Simulation summary

G0W0 with spin-orbit coupling predicts that barium hafnium titanium oxide (Ba4Hf3TiO12) (P4/mmm, tetragonal) has a calculated bandgap energy of 3.60 eV.
G0W0 with spin-orbit coupling predicts that magnesium mercury telluride (MgHgTe2) (R3m, rhombohedral) has a calculated bandgap energy of 0.88 eV.
r2SCAN gives hafnium indium nitride (Hf3InN) (Pm-3m, cubic) an E_form of -0.80 eV/atom.
r2SCAN gives praseodymium rhodium germanide (PrRh6Ge4) (P-6m2, hexagonal) a plasma frequency anisotropy ωp,mid/ωp,max along the principal axes of 0.81, a solar absorptance αs (flat surface) of 45 %, a visible light transmission (VLT) at 10 nm film thickness of 22 %, a negative of the ratio of the real to the imaginary part of the permittivity at 633 nm of 0.00, a R at 633 nm of 55 % and a difference in %R between polarizations (λ = 633 nm) of 1 points.
r²SCAN+rVV10 predicts that Li2TiCl6 (P-31m) has a B0 of 19 GPa.
r²SCAN, of the electrons alone, at long wavelengths predicts that BiMg2O2(PO4) (Pnma, orthorhombic) has a birefringence of 0.132 and a refraction index of 1.820.
HSE06 gives magnesium gallium chromium sulfide (Mg2GaCr3S8) (R-3m, rhombohedral) (temperature: 300) a fraction of the scattering of heat-carrying phonons arising from four-phonon (4ph) processes in an HSE06 Boltzmann transport calculation at 300 K of 4.6 % and a MFP below which phonons contribute 50% of κ_lat at 300 K (HSE06, BTE) of 128.1 nm.
MPB, on r²SCAN with the gap of HSE06 gives strontium magnesium nitride (SrMg2N2) (P-3m1, trigonal) a minimum center-to-center spacing of two waveguides at a wavelength of 1310 nm of 1635 nm.
r2SCAN gives ZrTi3N (Pm-3m) an average interband ε2 from 800 to 2500 nm of 36.0, an average C_abs/V of a small sphere in water (λ = 700–1350 nm) of 5.22 μm² per μm³ and an average C_abs/V of a small sphere in water (λ = 400–700 nm) of 12.1 μm² per μm³.
r²SCAN+rVV10 predicts that CsAs2Te4 (P1, triclinic) has a theoretical density of 5.02 g/cm3, a formation energy with respect to competing phases of 60 meV atom⁻¹ and an E_coh per atom of 2.70 eV/atom.
r²SCAN+rVV10 gives the (110) surface of Ac3AlS6 (Cmc21) an E_surf of 0.72 J/m².
r2SCAN gives cadmium zinc selenide (Cd2ZnSe3) (Imm2, orthorhombic) a volume per atom of 26.6 Å^3/atom.
Boltzmann equation in r²SCAN+rVV10 predicts that copper titanium telluride (Cu4TiTe4) (I-42m, tetragonal) has a relative coherence contribution to the lattice thermal conductivity at 300 K (BTE, r2SCAN) of 1.82 %, a κL,max/κL,min at 300 K (r2SCAN, BTE) of 1.22, a worst-direction phonon thermal conductivity kph at 300 K (Boltzmann transport, r2SCAN) of 4.07 W/(m K), a mean relative phonon linewidth at 300 K (dispersion-corrected r2SCAN) of 1.8 % and a BTE-calculated mean phonon thermal conductivity κph at 300 K using the r²SCAN functional of 4.65 W/(m K).
r2SCAN gives Tl2Ag2SnTe4 (P2/c) a volume per atom of 32.1 Å^3/atom.
r²SCAN+rVV10 predicts that AgCdGaTe3 (I-42d) has a volume per atom of 31.6 Å^3/atom.
r²SCAN+U predicts that ScCrTeO6 (P-31c) has a magnetic moment of 0.00 μ_B/atom.
r2SCAN gives ScNi2Ga intermetallic (Fm-3m, cubic) a ρph(300 K) along the best-conducting direction (r2SCAN) of 19.88 micro-ohm cm and an electron–phonon resistivity ρe-ph at 300 K times mass density of 142.8 μΩ cm g/cm³.
HSE06+D3 gives AgIn2AsTe2 (I-4m2, tetragonal) a calculated bandgap energy of 0.65 eV.
r2SCAN predicts that scandium gallium oxide (Sc4Ga2O) (Fd-3m, cubic) has an E_form of -1.32 eV/atom.
r²SCAN+rVV10 predicts that the (001) facet of barium indium selenide (BaIn4Se7) (Pmn21, orthorhombic) has an E_surf of 0.54 J/m².
BSE on r²SCAN predicts that SrZr(BO3)2 (R-3, rhombohedral) has a linear dichroism at the O 1s absorption edge of 1.80 Mb and a Bethe-Salpeter exciton binding energy Eb of the first O 1s absorption peak of 2.3 eV.
r2SCAN predicts that the (0001) facet of scandium zirconium oxide (Sc3ZrO) (R3m, rhombohedral) has an E_surf of 1.34 J/m².
HSE06 gives LuSbO4 (P21/c) a volume per atom of 12.2 Å^3/atom.
r2SCAN gives the (101) facet of CaAg10Al2 intermetallic (Fmmm, orthorhombic) a WF of 3.95 eV.